DFT results

crystal  system  functional  remark  result
amorphous HfO2 with 6.7 OH per nm²  reaction BuNH2 → C4H10N* + H* (by N-H scission; BuNH2 = butylamine), 1.19 nm² cell  optB88-vdW//r²SCAN+rVV10  not checked against measurements; one patch of a glass that a learned potential made  reaction energy with the products still adsorbed, referenced to the separated reactants -0.40 eV
amorphous organosilicate dielectric (SiCOH) averaging 0.67 methyl groups per silicon atom (simulated as Si27C18O45H54)  reaction Si-O + HF → Si-F + H-O of one molecule with one Si-O bond, at one 1.61 Å bond picked as typical, with the attacked Si bonded to 4 O, and the leaving O to 2 Si at an angle of 145° to the bond  PBE0-D3(BJ) on r²SCAN+rVV10 geometries  the same calculation in r2SCAN+rVV10 missed its lab check on reaction energies; the glass is a bond-switching model  ΔE_r with respect to the isolated gas molecule and the empty glass host (exothermic if < 0) -0.28 eV
the reaction cyclo[CH2CH2CH2CH2CH]* → cyclo[CH2CH2CH2CHCH]* + H* on Ir(211)  -  r²SCAN+rVV10//rev-vdW-DF2  not checked against measurements  ΔE of reaction with adsorbates at infinite separation -0.96 eV
reaction Mo((CH3)3CN)(N(CH3)2)2* → Mo(N(CH3)2)2* + (CH3)3CN* on Si-terminated hexagonal MoSi2(10-11)  -  r²SCAN+rVV10//rev-vdW-DF2  this method puts whole depositions too far uphill  ΔE of reaction with adsorbates at infinite separation -0.64 eV
otherwise H-covered Ge(001)-2×1, strained by +1.5% in its plane  reaction Cl* + H* → HCl(g) (recombinative desorption) at neighbouring atoms of two dimers in one row (Ge-Cl and Ge-H), 2.64 nm² cell  HSE06-D3(BJ)//r²SCAN+rVV10  not checked against measurements  reaction energy ΔE_r to the isolated products 2.35 eV
reaction Ru(tmm)(CO)3* + O* → Ru(CH2C(CH)CH2)(CO)3* + OH* on Ru(0001)  tmm: trimethylenemethane  r²SCAN+rVV10//rev-vdW-DF2  this method puts whole depositions too far uphill; a ligand is bound by another atom than usual  ΔE of reaction with adsorbates at infinite separation -0.20 eV
O-precovered W(110) (θ = 0.5 ML, threefold hollows, 2×1 structure)  reaction BuSH → SBu* + H* (by S-H scission, with the H going to the surface's O; BuSH = butanethiol), 1.13 nm² cell  rev-vdW-DF2//r²SCAN+rVV10  not checked against measurements  reaction energy with the products still adsorbed, referenced to the separated reactants -1.41 eV
surface reaction CH3N(CH3)CH2CH2NCH3_ads → CH3N(CH3)CH2CH2NCH2_ads + H_ads on NiSi(111), Ni/Si termination  -  rev-vdW-DF2  not checked against measurements  ΔE of reaction with adsorbates at infinite separation -0.25 eV
amorphous SiO2 with 4.1 OH per nm²  reaction O-H* + Ru(tmm)(CO)3 → O-Ru(CO)3(tmm·H)* (Ru(tmm)(CO)3 = tricarbonyl(trimethylenemethane)ruthenium) at a full inhibitor layer of (tert-butyl)(dimethylamino)dimethylsilane (bound by SiMe2(tBu)(NMe2) + H* → SiC6H15* + C2H7N; 2.1 per nm²), 1.45 nm² cell  r²SCAN+rVV10  not checked against measurements; one patch of a glass that a learned potential made; the slab has a lower form  reaction energy with the products still adsorbed, referenced to the separated reactants 0.21 eV
Mo(110) (clean surface)  reaction [C6H17N2Si]* + Mo(MeCp)(CO)2(NO) → [C6H17N2Si]Mo(MeCp)(CO)(NO)* + CO (Mo(MeCp)(CO)2(NO) = dicarbonyl(methylcyclopentadienyl)(nitrosyl)molybdenum) at a full inhibitor layer of bis(dimethylamino)dimethylsilane (bound by SiMe2(NMe2)2 → SiC6H17N2* + ½ H2; 2.0 per nm²), 1.54 nm² cell  optB88-vdW//r²SCAN+rVV10  not checked against measurements; the separated products may be too high  ΔE_rxn (separated reactants → separated products) 0.90 eV
reaction Al(N(CH3)2)3I* → Al(N(CH3)2)2I* + N(CH3)2* on Al-terminated γ-TiAl(110)  -  r²SCAN+rVV10//rev-vdW-DF2  this method puts whole depositions too far uphill; the slab's lower magnetic state isn't used  ΔE of reaction with adsorbates at infinite separation -0.66 eV
SiCl2N(CH3)2* → SiClN(CH3)2* + Cl* on the Si-terminated NiSi2(111) surface  -  optB88-vdW//rev-vdW-DF2  not checked against measurements  ΔE of reaction with adsorbates at infinite separation -0.24 eV
surface reaction BH3_ads → BH2_ads + H_ads on single-crystal Cu(111)  -  rev-vdW-DF2  not checked against measurements  ΔE of reaction with adsorbates at infinite separation 0.46 eV
amorphous Si3N4 with surface densities of 4.3 NH2 and 4.3 NH per nm²  reaction NH2* + OctSH → C8H17S* + NH3 (OctSH = 1-octanethiol), 2.33 nm² cell  ωB97M-V//r²SCAN+rVV10  not checked against measurements; its edge-sharing tetrahedra may be unusually reactive; one patch of a glass that a learned potential made; the slab has a lower form  reaction energy with the products still adsorbed, referenced to the separated reactants -1.02 eV; ΔE_rxn (separated reactants → separated products) -0.49 eV; desorption energy of the gaseous by-product 0.53 eV
reaction Ni(iPr-amd)2* → Ni(CH3CH(CH2)NC(CH3)NCH(CH3)CH3)(iPr-amd)* + H* on Al/Ni-terminated NiAl(110)  iPr-amd: N,N'-diisopropylacetamidinate  RPBE//rev-vdW-DF2  this method puts whole depositions too far uphill  ΔE of reaction with adsorbates at infinite separation -0.17 eV
reaction Mo((CH3)3CN)(NH)* → Mo((CH3)3CNH)N* on Mo/N-terminated β-Mo2N(001)  -  RPBE//rev-vdW-DF2  this method puts whole depositions too far uphill; the program warned about an electronic state  ΔE of reaction with adsorbates at infinite separation 0.57 eV
bond scission of adsorbed W(CO)2 that gives W(CO)* and CO* on Si-terminated WSi2(112) with the tetragonal crystal structure  -  rev-vdW-DF2  this method puts whole depositions too far uphill  ΔE of reaction with adsorbates at infinite separation 1.36 eV
silicon (100) surface, 2×1 dimer reconstruction, with one hydrogen atom on each dimer atom  reaction Si-H* + SiH3Me → Si-SiH2Me* + H2 (SiH3Me = methylsilane), 1.18 nm² cell  r²SCAN+rVV10  not checked against measurements  reaction energy with the products still adsorbed, referenced to the separated reactants -0.24 eV; ΔE_rxn (separated reactants → separated products) -0.20 eV; desorption energy of the gaseous by-product 0.04 eV
monoclinic ZrO2(-111), hydroxylated (4.5 bridging OH per nm²)  reaction O-H* + HfCp(NMe2)3 → O-Hf(C5H5)(NMe2)2* + HNMe2 (HfCp(NMe2)3 = (cyclopentadienyl)tris(dimethylamido)hafnium), 1.33 nm² cell  r²SCAN+rVV10  not checked against measurements  reaction energy with the products still adsorbed, referenced to the separated reactants -4.14 eV; ΔE_rxn (separated reactants → separated products) -2.75 eV; desorption energy of the gaseous by-product 1.38 eV
surface reaction NHN_ads → NH_ads + N_ads on single-crystal Rh(211)  -  rev-vdW-DF2  not checked against measurements  ΔE of reaction with adsorbates at infinite separation -0.92 eV
*CCHCHCHCHC → *CHCHCHC + *CHC on the Si-terminated (110) facet of Mo3Si  -  RPBE//rev-vdW-DF2  not checked against measurements  ΔE of reaction with adsorbates at infinite separation 0.22 eV
breakdown of AlH(CH3)F already adsorbed on Al/Rh-terminated RhAl(110) into AlHF* and CH3*  -  rev-vdW-DF2  this method puts whole depositions too far uphill; a bond is so stretched that an adsorbate may be little more than its pieces  ΔE of reaction with adsorbates at infinite separation 0.35 eV
the reaction AlH2Cl* → AlHCl* + H* on Al-terminated RuAl(100)  -  rev-vdW-DF2  this method puts whole depositions too far uphill  ΔE of reaction with adsorbates at infinite separation 0.55 eV
MgSiO3 in non-crystalline form  reaction Mg-O + H2O → Mg-OH + H-O of one molecule with one Mg-O bond, at one 1.91 Å bond picked for a low transition state, with the attacked Mg bonded to 5 O, and the leaving O to 1 Si and 2 Mg at angles of 88° and 170° to the bond  PBE0-D3(BJ) on r²SCAN+rVV10 geometries  the same calculation in r2SCAN+rVV10 missed its lab check on reaction energies; a learned potential made the glass; other bonds change too; the search is unsure in glasses with a metal; the attacked bond doesn't fully break  ΔE_r with respect to the isolated gas molecule and the empty glass host (exothermic if < 0) -0.83 eV